DFT results

At the r2SCAN+rVV10+SOC level, a (10-10) film of AuSn (about 12 Å thick) shows a DOS within ~0.2 eV of EF of 0.492 states/eV per atom.